Formula  Symmetry  Functional  Result
SnSi3S4Te4  P1  PET-OMAD-S+D3(BJ) (machine-learned potential)  volume 26.2 Å³ per atom
Al3BP3As  Pmm2  mBEEF  electron effective mass 0.33 electron masses